First-principles data

Calculations on trigonal MoSn$_3$Zr$_2$Se$_{12}$ (P312) with r2SCAN+rVV10 (remark: doubtful: it includes the strain energy of another functional's geometry) yield an enthalpy of formation of -0.73 eV/atom. Calculations on tetragonal NaKCs$_6$S$_4$ (I$\bar{4}$2m) with WC yield an enthalpy of formation of -1.22 eV/atom. With PET-OMAD-S (machine-learned potential), we obtain for triclinic Ba$_2$SiGeTe$_6$ (P1) an enthalpy of formation of -0.69 eV/atom. With PET-OMAD-S (machine-learned potential), we obtain for Nb6WRh (I4/mmm) an enthalpy of formation of -0.10 eV/atom. Calculations on tetragonal Sn$_2$HgCdNa$_4$Se$_8$ (P$\bar{4}$2m) with PBEsol yield an enthalpy of formation of -0.66 eV/atom. Calculations on tetragonal RhRuZr$_4$ (P4/mmm) with HSE06 (remark: doubtful: it includes the strain energy of another functional's geometry) yield an enthalpy of formation of -0.61 eV/atom. With PET-OMAD-S (machine-learned potential), we obtain for Sc3Sn3Si2 (P-62m) an enthalpy of formation of -0.54 eV/atom. Calculations on monoclinic Al$_3$InP$_2$As$_2$ (Cm) with LDA yield an enthalpy of formation of -0.45 eV/atom. In experiments on SrH4N2 (I41/amd), the formation enthalpy is -83.2 kcal/mol (298 K). With PET-MAD-S 1.6 (machine-learned potential), we obtain for tetragonal SrH$_4$N$_2$ (I4$_1$/amd) an enthalpy of formation of -0.63 eV/atom. With PBEsol, we obtain for Cu3AgCd2Si2S4Te4 (C2) an enthalpy of formation of -0.28 eV/atom. With PBEsol, we obtain for monoclinic Mg$_3$SeTe$_2$ (Cc) an enthalpy of formation of -0.95 eV/atom. With RPA@r2SCAN, we obtain for Ru2B3C (Fmm2) (remark: doubtful: it includes the strain energy of another functional's geometry) an enthalpy of formation of 0.09 eV/atom. Calculations on orthorhombic Al$_2$GaInHf$_8$N$_4$ (Imm2) with PBEsol yield an enthalpy of formation of -1.21 eV/atom. With PET-OMat-S (machine-learned potential), we obtain for orthorhombic PtNi$_5$Co$_4$ (Amm2) an enthalpy of formation of -0.03 eV/atom. With SCAN+rVV10, we obtain for tetragonal Bi$_2$PdLa (P4/nmm) (remark: doubtful: it includes the strain energy of another functional's geometry) an enthalpy of formation of -0.82 eV/atom. With PET-MAD-S 1.6 (machine-learned potential), we obtain for rhombohedral AlZn$_2$AgSc$_4$ (R$\bar{3}$m) an enthalpy of formation of -0.42 eV/atom. With r2SCAN+SOC, we obtain for orthorhombic HgCaSrAs$_2$ (Cmc2$_1$) (remark: doubtful: it includes the strain energy of another functional's geometry) an enthalpy of formation of -1.10 eV/atom. With HSE06, we obtain for monoclinic BiBO$_3$ (P2$_1$/c) an enthalpy of formation of -1.87 eV/atom. With PBEsol, we obtain for monoclinic Ag$_2$Ca$_3$F$_8$ (P2/m) an enthalpy of formation of -2.92 eV/atom. With LDA, we obtain for orthorhombic ordered Mg$_{2.5}$Cd$_{0.5}$Ga (Amm2) (remark: doubtful: it includes the strain energy of another functional's geometry) an enthalpy of formation of -0.10 eV/atom. With SCAN, we obtain for orthorhombic ordered Mg$_{0.5}$Cd$_{0.5}$S (Pna2$_1$) (remark: doubtful: it includes the strain energy of another functional's geometry) an enthalpy of formation of -1.23 eV/atom. Calculations on cubic Sn$_4$Au$_3$AgSb$_4$ (P$\bar{4}$3m) with r2SCAN yield an enthalpy of formation of 0.08 eV/atom. With HSE06, we obtain for monoclinic SnZn$_2$As$_3$ (Cc) (remark: doubtful: it includes the strain energy of another functional's geometry) an enthalpy of formation of -0.15 eV/atom. With r2SCAN+SOC, we obtain for tetragonal Sn$_2$Nb (I4/mmm) (remark: doubtful: it includes the strain energy of another functional's geometry) an enthalpy of formation of -0.06 eV/atom.